DFT results

Mg2PN3 (No. 36), In_P, 1-in-8 replacement; GGA-PBEsol; ΔE_sub 7.5 eV
SrAg6F8 (No. 148), Cl_F (7-fold site), 1-in-24 replacement; SevenNet-l3i5 (machine-learned potential); ΔE_sub 1.2 eV